| Formula | Symmetry | Theory | Remark | net spin moment [μB per atom] |
|---|---|---|---|---|
| intermetallic HfAu | P4/nmm, No. 129 | r2SCAN meta-GGA | - | 0.00 |
| silver indium gallium sulfide Ag₂InGaS₄ | I4̄, No. 82 | r2SCAN meta-GGA | - | 0.00 |
| ordered FeGa₀.₂₅Al₀.₇₅ | P4/mmm, No. 123 | r2SCAN meta-GGA | - | 0.00 |
| YPdTl | P-62m | r2SCAN meta-GGA | - | 0.00 |
| intermetallic Ti₃Ru | Immm, No. 71 | r2SCAN meta-GGA | - | 0.00 |
| Mg₃Te₂Se | Cc, No. 9 | r²SCAN+rVV10 | - | 0.00 |
| zirconium tin oxide Zr₅Sn₃O | P6₃/mcm, No. 193 | r2SCAN meta-GGA | - | 0.00 |
| AlGe₂As | I4̄2d, No. 122 | r²SCAN+rVV10 | - | 0.00 |
| cavoite (CaV₃O₇) | - | r²SCAN+U | the magnetic order is undecided | 0.00 |
| intermetallic LaCdTl | P6₃/mmc, No. 194 | r2SCAN meta-GGA | - | 0.10 |
| geikielite (MgTiO3) | R-3 | r²SCAN+U | - | 0.00 |
| ordered Ga₀.₅Al₁.₅O₃ | P1̄, No. 2 | r²SCAN+rVV10 | - | 0.00 |